Computed values

Q: What does DFT-r2SCAN give for ordered Cs1.5K0.5AuAs0.5P0.5 (Pm) ((001)-plane biaxial strain: -2%) (remark: doubtful)?
A: The static permittivity is 12.3.

Q: What does WC give for NbZrGe2As2 (P4mm) (cell parameters taken from HfZrGe2As2)?
A: The density of states within about 0.2 eV of the Fermi level is 0.276 states/eV per atom.

Task: estimate the PET-OMat-S (machine-learned potential) result for Pd2CuAl3 (P-3m1).
Answer: elastic constant C44 33.10 GPa, Poisson's ratio (Hill average) 0.376, longitudinal speed of sound in a polycrystal 5.192 km/s, transverse speed of sound in a polycrystal 2.317 km/s and elastic Debye temperature 321.9 K

Q: What does HISS+SOC give for Mg2HgZn2S5 (I-4m2) (at 1.5 GPa)?
A: The calculated band gap is 3.09 eV.

Task: estimate the HLE16 result for ZnCd2S2Se (P1).
Answer: calculated band gap 1.53 eV

Task: estimate the r2SCAN+D4 result for CdSiPBi (I212121).
Answer: volume 26.4 Å³ per atom

Task: estimate the MS-B86bl result for YLu3Co4 (Cm).
Answer: calculated band gap 0.00 eV

Q: What does DFT-r2SCAN give for BaLaAg2Sn2 (P-3m1)?
A: The calculated band gap is 0.00 eV.

Task: estimate the DFT-PBEsol result for Al2SSe2 (Cc) ((010)-plane biaxial strain: -1%).
Answer: energy relative to the unstrained cell 1.041 meV/atom and mean in-plane stress, positive in tension -0.718 GPa

Q: What does HSE06+D3(BJ) give for ordered GaTe0.25Se0.25S0.5 (Cm) ((100)-plane biaxial strain: +1%) (remark: without LO-TO splitting)?
A: The top optical phonon is 347 cm⁻¹.

Q: What does MACE-MPA-0+D3(BJ) (machine-learned potential) give for MgCd2WO6 (R3) (at p = 10 GPa)?
A: The volume is 11.2 Å³ per atom.

Q: What does DFT-r2SCAN give for KAg2YCl6 (R-3)?
A: The lowest optical phonon at the zone centre (negative if imaginary) is 34.12 cm⁻¹, the mean electronic relative permittivity is 2.752, the long-wavelength refractive index (mean over directions) is 1.659 and the birefringence (extraordinary less ordinary index) is -0.168.

Task: estimate the DFT-PBEsol result for Ti6HfNb2In3 (Cmmm) (+1.2% biaxial strain in the (001) plane).
Answer: lowest optical phonon at the zone centre (negative if imaginary) 41.17 cm⁻¹

Q: What does DFT-PBEsol give for Cd6ZnS2Se5 (R3m)?
A: The lowest optical phonon at the zone centre (negative if imaginary) is 19.58 cm⁻¹.

Q: What does HLE16 give for Na2In2OSe3 (C2)?
A: The calculated band gap is 2.14 eV.

Task: estimate the DFT-r2SCAN result for ordered K2Si0.5Ge0.5P2 (I222) (-1% uniaxial deformation along [001]).
Answer: static permittivity 9.5

Q: What does r2SCAN+D4 give for α-AgGaO2 (R-3m) (-1% uniaxial strain along [0001])?
A: The energy relative to the unstrained cell is 1.780 meV/atom and the uniaxial stress, positive in tension is -4.396 GPa.

Task: estimate the DFT-PBEsol result for Zn2HfO4 (C2/m) (+1% biaxial strain in the (010) plane, other dimensions held).
Answer: calculated band gap 2.68 eV

Task: estimate the DFT-PBEsol result for Ag3Tl3Te5Se (Cm).
Answer: bulk modulus 53 GPa

Q: What does CAM-B3LYP give for Rb2PdS2 (Immm)?
A: The calculated smallest direct gap is 5.801 eV.

Task: estimate the PET-MAD-S 1.6 (machine-learned potential) result for ZrCuPdAl (F-43m).
Answer: lowest optical phonon at the zone centre (negative if imaginary) 114.1 cm⁻¹

Q: What does HSE12s give for scheelite-type HfSiO4 ((110)-plane biaxial strain: -1.2%)?
A: The calculated band gap is 6.98 eV.
In experiments on unstrained HfSiO4 (amorphous), the band gap is 6.0 eV.

Q: What does MACE-MPA-0 (machine-learned potential) give for ordered SrRu2Si1.5Ge0.5 (Amm2)?
A: The lowest optical phonon at the zone centre (negative if imaginary) is 98.09 cm⁻¹.

Q: What does DFT-r2SCAN give for ordered PbSn0.5Ge0.5As2 (I-4) (remark: without LO-TO splitting)?
A: The top optical phonon is 253 cm⁻¹.